reduced-density amorphous InGaZnO4 (ρ = 5.24 g cm⁻³), O atom (bonded to 1 In, 1 Ga and 2 Zn; 2.93 Å from the defect) at interstitial H (charge +1; as a hydroxyl; nearest metals Zn at 2.4 Å, In at 2.6 Å, In at 2.9 Å, In at 3.1 Å and Ga at 3.2 Å) | LAK on r2SCAN geometries (remark: such values missed their lab check; a learned potential made the glass; the sign means little, as η is near 1) | ¹⁷O quadrupolar coupling constant C_Q 2.11 MHz